Computed values

symmetric Σ13(431)[-111] tilt boundary in an fcc iridium bicrystal | DFT (r2SCAN) | shortest Ir–Ir interatomic distance: 2.46 angstrom